With PBEsol+DMFT, we obtain for TaCoSe5 (Cmcm) a largest persistent d-electron local moment in the paramagnet of 0.247 μ_B, a largest instantaneous d-shell moment m_inst of 1.377 μ_B and a mass enhancement m*/m of 1.175.

With rev-vdW-DF2, we obtain for CuPdPtCo (P4mm) (120° spin spiral) a density of states within about 0.4 eV of the Fermi energy of 1.234 states/eV per atom, a highest spin moment of any atom of 1.744 μ_B and a ΔE with respect to the parallel-spin start of 209.4 meV per Co atom.

Calculations on NbLuSr2O6 (C2/m) with HSEsol yield a calculated Eg (direct) of 4.777 eV.

Calculations on ordered Hg0.8Zn0.2Se0.2Te0.8 (I-4m2) ((001)-plane biaxial strain: -1%) with SOGGA yield an energy relative to the unstrained structure of 0.901 meV atom⁻¹ and a mean biaxial stress (tension positive) of -0.444 GPa.

Calculations on Al2Se3S2 (Cm) with PET-OMAD-S (machine-learned potential) yield an E_f of -0.6 eV/atom.

Calculations on HfZrSi2C4 (P3m1) (+1.5% biaxial strain in the (0001) plane) with HSE06 yield a calculated band gap Eg of 1.6 eV.

With r2SCAN-L, we obtain for Ni2CaSb2 (P4/nmm) a density of states within about 0.2 eV of the Fermi energy of 0.556 states/eV per atom.

Calculations on Ni3CuAl6 (P3m1) with GGA-PBEsol yield an E_f of -0.5 eV/atom.

Calculations on MnCs2Br4 (I4/mmm) with HSE06 (remark: not the ground state) yield a total magnetic moment per atom of 0.7 μ_B/atom.

Calculations on WO3 (P4/nmm) (+6.75% shear strain between [100] and [001]) with r²SCAN yield a calculated band gap Eg of 0.9 eV. When unstrained WO3 (P21/c) is measured, the band gap is 2.7 eV (indirect).

Calculations on ZrS3 (Cmcm) (3 GPa) with rev-vdW-DF2 (remark: doubtful) yield an electron effective mass m* of 0.75 m_e.

Calculations on Hg4CdZnS2Se4 (Cm) ((100)-plane biaxial strain: +1.5%) with r²SCAN yield an atomic volume of 27 Å^3/atom.

With GGA-PBEsol, we obtain for CdGaZr4C2 (P-6m2) an E_f of -0.7 eV/atom.

With GGA-PBEsol, we obtain for Co4Zr3Si4 (Immm) (biaxially strained by -2.4% in the (001) plane, cell otherwise fixed) a density of states within about 0.4 eV of the Fermi energy of 0.652 states/eV per atom, an energy relative to the unstrained structure of 24.24 meV atom⁻¹ and a mean biaxial stress (tension positive) of -12.43 GPa.

With r²SCAN, we obtain for ZnBeCu4Ge2Se6Te2 (Pm) (biaxially strained by +1.6% in the (001) plane, cell otherwise fixed) an energy relative to the unstrained structure of 5.040 meV atom⁻¹ and a mean biaxial stress (tension positive) of 2.305 GPa.

With MACE-MPA-0 (machine-learned potential), we obtain for Hf8CoPd3 (P4/mmm) an elastic stiffness c44 of 69.36 GPa, a Poisson's ratio (Voigt–Reuss–Hill average) of 0.328, a polycrystalline longitudinal sound velocity of 3.986 km s⁻¹, a S-wave velocity of the polycrystalline material of 2.018 km s⁻¹ and a ΘD (elastic) of 252.1 K.